compound & symmetry & functional & energy of mixing from AgScInAl and AgScCdAl in the Pmmm structure [meV/atom] \\
\hline
Ag2Sc2CdInAl2 & Cmmm & PET-MAD-S 1.6 (machine-learned potential) & -0.071 \\